A Sn atom (bonded to 4 N, and to O of the surface) of intact adsorbed Sn(NMe2)4 on dehydrated amorphous SiO2 with strained, exposed Si sites and 1.4 free OH/nm² (coverage = 0.69/nm2) was studied in r²SCAN ΔSCF on r²SCAN+rVV10 geometries (remark: not checked against measurements; one small patch, and a learned potential made the glass; the surface is metastable, as it has a lower form), where its core-level Sn 3d5/2 binding-energy shift relative to Sn bonded to 4 N in gaseous Sn(NMe2)4 equals 1.37 eV, its initial-state part of the Sn 3d5/2 shift (relative to Sn bonded to 4 N in gaseous Sn(NMe2)4) equals 2.06 eV and its final-state (screening) part of the Sn 3d5/2 shift (relative to Sn bonded to 4 N in gaseous Sn(NMe2)4) equals -0.69 eV.